an O vacancy with added H and F near the interface of amorphous HfO2 on amorphous SiO2, 1.2 Å into the amorphous HfO2 from interface 1 by HSE06 (remark: one site in one model; this method missed its lab check) => defect level (+2/0) above E_V of a-HfO2 3.27 eV